First-principles data

We ran LAK on r2SCAN geometries on an O atom (bonded to 1 In, 1 Ga and 2 Zn at 1.89 to 2.19 Å) in a-InGaZnO4 model prepared by cooling at 3 K/ps (defect-free, quenched sample 7) (remark: such values missed their lab check; a learned potential made the glass) and found that its C_Q (e²qQ/h) of ¹⁷O is 2.72 MHz. We ran ωB97M(2)//PBE0-D3(BJ) on the gas-phase reaction Si2Cl6 → 2 SiCl3 (remark: not checked against measurements) and found that its reaction enthalpy Δ_rH at T = 298 K is 325.5 kJ mol⁻¹. We ran HSE06 (relaxed in HSE06) on the F_O defect in a-Ga-Zn-O (Ga/Zn = 1/1) (at an O site originally bonded to Ga at 1.88 Å, Ga at 1.88 Å, Ga at 1.97 Å, Fermi level at the conduction band minimum, against ½F2 and ½O2) (remark: a learned potential made the glass; not checked against measurements; one site in one model) and found that its energy required to form the defect in charge state +1 is 0.56 eV and its energy required to form the defect in charge state -1 is 0.66 eV. When InAuLi2 (F-43m, cubic) (r2SCAN structure) is calculated with r2SCAN + Boltzmann transport with a constant mean free path (remark: not checked against measurements), the Δρ_⊥/ρ_0 (orbital, averaged over three axes, Bλ = 100 T·nm) is 0.41 %, the Δρ_⊥/ρ_0 (orbital, averaged over three axes, Bλ = 1000 T·nm) is 16 %, the orbital magnetoresistance with field parallel to current (average of three axes, B times mean free path = 100 T nm) is 0.32 % and the orbital magnetoresistance with field parallel to current (average of three axes, B times mean free path = 1000 T nm) is 9.7 %. We ran a mean-field microkinetic model on r2SCAN+rVV10//rev-vdW-DF2 (worse than guessing on published processes) on thermal ALD of NiSi2 on Si-terminated NiSi2(111) from Ni(tmeda)Cl2, then SiH4, then H2 (doses: 10 Pa for 2 s then 100 Pa for 10 s then 100 Pa for 10 s, with 5 s purges, tmeda: tetramethylethylenediamine) (remark: this model missed its lab check; growth from the precursor alone may be false; the model has no sink for the precursor's carbon, so any that stays limits growth; some by-products' volatility is assumed; the precursor may be bound too weakly, as this method favours another spin; saturation is unsure, as dense layers rebuild the surface; a dose's limit may be the assumed depth at some temperatures) and found that its lower limit of the ALD temperature window (scanned from 50 to 400 °C) is 375 °C. When polar orthorhombic (Pca21) Hf0.5Zr0.5O2 with La on 6.25% of the cation sites and compensating vacancies on 1.56% of the O sites ((001) film at +1% biaxial strain, one quasi-random Hf15Zr15La2O63 cell, uniform polarization reversal through the tetragonal structure) is calculated with r²SCAN (remark: not checked against measurements; the tetragonal structure is no minimum here, so the path may pass by others), the activation barrier for ferroelectric switching is 60.2 meV per formula unit, the energy of the polarization-reversed state with respect to the starting state, for a fixed dopant arrangement is 38.6 meV per formula unit and the spontaneous polarization P_s (half the switched charge along c) is 41.3 μC cm⁻². When an O atom (neighbours In at 2.07 Å (which has 5 O), In at 2.10 Å (6 O), In at 2.16 Å (6 O)) in amorphous In-Ga-Zn oxide (In:Ga:Zn = 10:1:1) (defect-free, quenched sample 2, 1 eV broadening, energy scale calibrated to ZnO's measured peak) is calculated with r2SCAN with a full core hole (remark: such values missed their lab check; a learned potential made the glass), the oxygen K-edge XAS onset (0.25 Mb cross-section threshold) is 531.19 eV, the spectral centroid E_c of the oxygen K-edge absorption in the range 528 to 548 eV is 537.91 eV, the O K-edge XAS peak position (1st of 3 peaks) is 533.4 eV, the O K-edge absorption peak energy (2nd of 3 peaks) is 536.2 eV and the energy of the 3rd of 3 peaks in the O K-edge XAS spectrum is 539.1 eV. We ran r²SCAN on interstitial H in a stack of amorphous Al2O3 sandwiched between W(110) electrodes, with an excess of 6.2 O per nm² (1.2 Å from the electrode's outer plane at interface 1, 8.8×10¹³ per cm²) (remark: one site in one model; not checked against measurements) and found that its defect formation energy at the electrode Fermi level, referenced to H2 molecules is -0.58 eV.